First-principles data

Crystal & Space group & System & Theory & Maximum atomic displacement in the host lattice [angstrom] \\
\hline
scandium iron tin oxide ScFe₂SnO₆ & R3 & neutral native scandium interstitial, 40-atom cell & r2SCAN & 2.954 \\